DFT results

According to r2SCAN+rVV10, wurtzite ZnO doped with 8.33% Cd on the cation sites (single-domain (0001) epitaxial film, +1% biaxial strain, alloy modeled by one Zn44Cd4O48 SQS) (remark: not checked against measurements) has a piezoelectric coefficient e33 of 1.52 C/m², a piezoelectric coefficient e31 of -0.60 C/m², a piezoelectric coefficient e15 of -0.49 C/m² and an e31,f piezoelectric coefficient of a substrate-clamped film of -1.51 C/m².